| formula | symmetry | theory | result |
|---|---|---|---|
| Pt2In2O7 | Fd-3m | HSE06 | calculated Eg (direct) 3.82 eV |
| Sc5Se2Si2 | Cmce | r2SCAN | atomic volume 19.3 Å3/atom |
| Ca2Pd2Sn | C2/c | r2SCAN | plasma energy ħω_p (r2SCAN) 3.46 eV; ρ(300 K) for 8 nm × 8 nm wire from r2SCAN 42.5 micro-ohm cm; r2SCAN electron-phonon resistivity at 77 K in the Ziman approximation 8.12 micro-ohm cm; Drude relaxation time at 300 K (r2SCAN) 9.7 fs; r2SCAN relative temperature coefficient of the electron-phonon resistivity, d(ln ρ)/dT, at 300 K 0.349 % per K; ρ_max/ρ_min over crystal directions 3.02 |
| Al2Mg3N4 | C2/c | r2SCAN | magnetic moment per atom 0.00 μ_B/atom |